Simulation summary

crystal & symmetry & system & method & remark & result \\
\hline
AuLiS2(100) surface & C2/m & thickness t = 13.4 Å & HSE06 & doubtful: two programs disagree under PBEsol & calculated VBM–CBM gap 1.16 eV \\
MoLa6O12 & R-3 & - & HSE06 & - & calculated width of the largest electronic gap close to E_F 3.920 eV; calculated energy separation between the highest filled and lowest empty states 3.920 eV \\